First-principles data

V_O filled by one H in amorphous InGaZnO4 (cooling rate = 3 K/ps), site mean / HSE06 (remark: a learned potential made the glass; not checked against measurements) / reaction energy per H of filling the vacancy from H2 gas (negative if favourable) (charge 0 when empty and +1 when filled, Fermi level at the conduction band minimum) -0.35 eV / reaction energy per H of filling the vacancy from H2 gas (negative if favourable) (charge +2 when empty and +1 when filled, Fermi level at the conduction band minimum) -0.68 eV
RuF4 on the Al-terminated (100) surface of RuAl precovered with 7.4 C/nm², lateral cell area: 1.07 nm² / RPBE//rev-vdW-DF2 (remark: the same calculation in rev-vdW-DF2 missed its lab check on clean surfaces; the surface itself rearranges; the layer rearranges into a lower form than its reference; the layer has a lower arrangement that the search missed; the search may have missed a lower arrangement of the layer) / adsorption energy (negative if bound) -5.42 eV / change in adsorption energy from the clean surface (positive if weaker) 1.72 eV
a-GaZnO (Ga:Zn = 1:5), Zn atom (bonded to 4 O; 3.77 Å from the defect) (the higher in coupling of 2 such) at an O vacancy (charge 0; the missing O was bonded to 4 Zn; nearest metals Zn at 1.6 Å, Zn at 1.7 Å, Zn at 1.7 Å, Zn at 1.9 Å and Zn at 3.7 Å) / HSE06 on r2SCAN geometries (remark: such values missed their lab check; a learned potential made the glass; the sign means little, as η is near 1) / quadrupole coupling C_Q of ⁶⁷Zn -26.1 MHz
HfO2 (amorphous, initially bare) after O → S substitution at 7.5 nm⁻², A = 1.20 nm² per surface cell / r2SCAN+rVV10 (remark: a rebuilt layer, which a real surface needn't reach; from a provisional projection; one patch of a glass that a learned potential made; the slab may be too thin) / mean ICOHP of the intact back bonds to O before the modification (lifted surface Hf bonded to 3 S of the added atoms) -5.80 eV / mean ICOHP of the intact back bonds to O after the modification (lifted surface Hf bonded to 3 S of the added atoms) -6.59 eV
decomposition of the AlCl adsorbate to Al and Cl adatoms on molybdenum (110) / harmonic transition-state theory on optB88-vdW//rev-vdW-DF2 (remark: the same calculation in rev-vdW-DF2 missed its lab check on barriers) / log10 of the forward rate constant in s⁻¹ (200 °C) 9.0 / log10 of the forward rate constant in s⁻¹ (300 °C) 9.6 / log10 of the forward rate constant in s⁻¹ (400 °C) 10.0 / log10 of the backward rate constant in s⁻¹ (300 °C, per site at unit coverages) 7.8 / log10 of the reaction probability per collision from the gas (300 °C) 0.0
monoclinic Al7ScN8 in Cm, No. 8, lanthanum substituting for aluminum, ordered-alloy cell, site 2a, N coordination number 4, mean interatomic distance to these N atoms 1.91 Å / r2SCAN with HSE06 band edges + a polaron self-interaction correction (remark: such peaks were too low in GaN) / emission peak if radiative (electron capture at charge +1) 3.91 eV
amorphous In2O3, In atom (bonded to 5 O at 2.08 to 2.24 Å), quenched sample no. 1, free of defects / HSE06 on r2SCAN geometries (remark: such values missed their lab check, which had only other elements; a learned potential made the glass; the sign means little, as η is near 1) / quadrupole coupling C_Q of ¹¹⁵In -285 MHz
hexagonal Ti5Si3 in P63/mcm, No. 193, gold interstitial / r2SCAN (remark: not checked against measurements; it pushes an atom of Si off its site) / solution energy (against bulk Au) 1.35 eV
α-quartz SiO2, bismuth substituting for silicon, chemical potentials referenced to the elemental phases / rev-vdW-DF2 with HSE06 band edges (remark: not converged with the cell's size; not checked against measurements) / formation energy with Fermi level in mid gap 6.93 eV / most stable charge with Fermi level in mid gap -1 e
bare W(110), (diisopropylamino)silane adsorbed on a full inhibitor layer of aniline (bound by aniline → C6H6N* + ½ H2; 2.0 per nm²), less one molecule per cell,, 1.48 nm² cell, gas at 10 Pa / transition-state theory on rev-vdW-DF2//r2SCAN+rVV10 (remark: not checked against measurements; with estimated vibrations) / log10 of the equilibrium fractional coverage by the intact molecule, ignoring reactions (250 °C) 0.0
Cu2O(100) with 5.6 bridging OH per 100 Å² (model for the native oxide on copper), reaction Mo(MeCp)(CO)2(NO) → Mo(CO)2(NO)* + MeCp* (Mo(MeCp)(CO)2(NO) = dicarbonyl(methylcyclopentadienyl)(nitrosyl)molybdenum), in-plane cell area 1.43 nm², pressure of the gas 10 Pa / transition-state theory on r2SCAN+rVV10 (remark: this method missed its lab check on sticking probabilities; with estimated vibrations) / log10 of the prefactor of the reaction from the adsorbed state in s⁻¹ (250 °C) 12.3 / log10 of the rate constant of the reaction from the adsorbed state in s⁻¹ (250 °C) -3.6
wurtzite-type AlN with indium substituted on 16.7% of the cation sites, (0001) film, -2% biaxial strain, Al40In8N48 SQS cell, homogeneous polarization switching via the h-BN-like structure / PBEsol (remark: the same calculation in r2SCAN+rVV10 missed its lab check; real films switch at far lower fields) / intrinsic coercive field from the path's steepest slope (forward) 49.5 MV/cm / intrinsic coercive field from the path's steepest slope (backward) 49.5 MV/cm
a-Al2O3/a-InGaZn4O7 stack, O atom (bonded to 2 Al at 1.73 to 1.78 Å and 1 Zn at 1.91 Å; 2.9 Å from the defect's centre; 0.8 Å into the amorphous Al2O3 from the interface) at an O vacancy with added 2 H (charge +2; 0.1 Å into the amorphous Al2O3 from the interface) in a stack / PBEsol ΔSCF on HSE06 geometries (remark: atoms' shifts narrowly missed their lab check; one small model of the interface; includes a wider rearrangement of the stack; atoms move off their sites) / core-level O 1s binding-energy shift (relative to the same atom without the defect) 0.71 eV / initial-state part of the O 1s shift (relative to the same atom without the defect) 0.84 eV / final-state (screening) part of the O 1s shift (relative to the same atom without the defect) -0.13 eV
the reaction MoO(OH)* → MoO2* + H* on Si-terminated tetragonal MoSi2(112) / harmonic transition-state theory on r2SCAN+rVV10//rev-vdW-DF2 (remark: the same calculation in rev-vdW-DF2 missed its lab check on barriers) / log10 of the forward rate constant in s⁻¹ (200 °C) 1.8 / log10 of the forward rate constant in s⁻¹ (300 °C) 3.6 / log10 of the forward rate constant in s⁻¹ (400 °C) 4.9 / log10 of the backward rate constant in s⁻¹ (300 °C, per site at unit coverages) -3.3
4-layer stack of InSe in AbbA BccB CaaC AccA stacking, site letters run upward through the stack, cations lowercase and anions uppercase / optB86b-vdW (remark: not checked against measurements) / lattice constant (fixed at the lone layer's) 4.022 Å / interlayer binding energy (per interface) 18.72 meV/Å² / electrostatic potential step (vacuum above minus below) -16.6 mV / out-of-plane 2D polarization (positive upward) -0.147 pC/m
trigonal Ta2N in P-3m1, No. 164, randomly distributed substitutional Al on Ta sites, 12.1 defects per 100 lattice sites, i.e. 18% of the Ta sublattice / r2SCAN on PBEsol geometries / density of states at the Fermi level 0.32 states/(eV atom)